Calculated properties

Q: What does PBE give for monoclinic Cd2Zn4S3Se3 in Cm, #8?
A: The formation energy per atom is -0.7 eV per atom.

Task: estimate the PBEsol result for monoclinic MnFeGe2 in P21, #4.
Answer: formation energy per atom -0.2 eV per atom

Task: estimate the optB88-vdW result for a sheet of SnBiSbTe4 in R3m (1 layer) (remark: doubtful: it includes the strain energy of another functional's geometry).
Answer: formation energy per atom -0.2 eV per atom

Task: estimate the PBEsol result for orthorhombic MgAlB4 in Immm, #71.
Answer: formation energy per atom -0.1 eV per atom

Q: What does r2SCAN give for In3PAs2 in I-4m2?
A: The formation energy per atom is -0.4 eV per atom.

Task: estimate the PBE+D3(BJ) result for Bi2Sb4Te9 in P-3m1.
Answer: formation energy per atom -0.2 eV per atom

Q: What does RPBE give for Au4Pb2P3Sb in Cm (remark: doubtful: it includes the strain energy of another functional's geometry)?
A: The formation energy per atom is 0.0 eV per atom.

Q: What does PET-MAD-S 1.6 (machine-learned potential) give for orthorhombic TiTaAl4 in Amm2, #38?
A: The formation energy per atom is -0.4 eV per atom.

Q: What does PBE give for orthorhombic Al3GaP2N2 in Cmc21, #36?
A: The formation energy per atom is -0.7 eV per atom.

Q: What does PBEsol give for a two-dimensional (2D) nanosheet of CdTiBr5Cl?
A: The formation energy per atom is -1.2 eV per atom.

Q: What does PBEsol give for PtNiGeSi in P4mm?
A: The formation energy per atom is -0.4 eV per atom.

Task: estimate the PBEsol result for orthorhombic Hf3Ti2N5 in Immm, #71 (remark: doubtful: it includes the strain energy of another functional's geometry).
Answer: formation energy per atom -1.9 eV per atom

Task: estimate the PBE result for Pt2Mo-type VNi2 in Immm, #71.
Answer: formation energy per atom -0.2 eV per atom

Q: What does SCAN give for monoclinic PtLiAgH2 in C2/c, #15 (remark: doubtful: it includes the strain energy of another functional's geometry)?
A: The formation energy per atom is -0.2 eV per atom.

Task: estimate the LDA result for Au4O3S3 in C2 (remark: doubtful).
Answer: formation energy per atom -0.2 eV per atom

Task: estimate the LDA result for monoclinic Hf2TiSe6 in C2/m, #12 (remark: doubtful: it includes the strain energy of another functional's geometry).
Answer: formation energy per atom -1.2 eV per atom

Task: estimate the PBE result for monoclinic VNbO5 in P2/m, #10.
Answer: formation energy per atom -2.5 eV per atom

Q: What does PBEsol give for trigonal CuFeSe2 in P3m1, #156 (remark: doubtful: it includes the strain energy of another functional's geometry)?
A: The formation energy per atom is 0.0 eV per atom.

Task: estimate the PBEsol result for monoclinic SnHf2GeO8 in P2, #3.
Answer: formation energy per atom -2.7 eV per atom

Task: estimate the LDA result for monoclinic Fe3Ni3Au2 in P2/m, #10.
Answer: formation energy per atom 0.2 eV per atom

Q: What does SevenNet-l3i5 (machine-learned potential) give for GaAlIn2O6 in R3?
A: The formation energy per atom is -1.9 eV per atom.

Q: What does LDA give for orthorhombic Sn2Pb2SSe2Te in Pmmm, #47?
A: The formation energy per atom is -0.4 eV per atom.

Task: estimate the SCAN result for monoclinic Zn2SnGeO6 in C2/m, #12 (remark: doubtful: it includes the strain energy of another functional's geometry).
Answer: formation energy per atom -1.7 eV per atom

Task: estimate the LDA result for monoclinic HfZrS2Te2 in Pm, #6 (remark: doubtful: it includes the strain energy of another functional's geometry).
Answer: formation energy per atom -1.3 eV per atom

Q: What does r2SCAN give for orthorhombic Sc2Ta2GaAs in F222, #22?
A: The formation energy per atom is -0.6 eV per atom.

Q: What does PET-OMat-S (machine-learned potential) give for orthorhombic Ga4AlSb5 in Imm2, #44?
A: The formation energy per atom is -0.1 eV per atom.

Task: estimate the PET-OMat-S (machine-learned potential) result for tetragonal InGa2PAs2 in I-4m2, #119.
Answer: formation energy per atom -0.3 eV per atom

Task: estimate the PBE+D3(BJ) result for monoclinic In4Se3S in C2/m, #12.
Answer: formation energy per atom -0.5 eV per atom

Task: estimate the PBE result for Cu3Au-type AuAg3.
Answer: formation energy per atom 0.0 eV per atom

Task: estimate the PBEsol result for orthorhombic Ag10NiPdSn4 in Fmm2, #42.
Answer: formation energy per atom -0.1 eV per atom

Task: estimate the PET-OMAD-S+D3(BJ) (machine-learned potential) result for monoclinic InGaSeTe in Cm, #8 (remark: doubtful: it relaxed to a cell whose proportions differ from the given one's by over 8%).
Answer: formation energy per atom -0.3 eV per atom

Q: What does PET-MAD-S 1.6 (machine-learned potential) give for orthorhombic AuCuSn2 in Pnnm, #58?
A: The formation energy per atom is -0.1 eV per atom.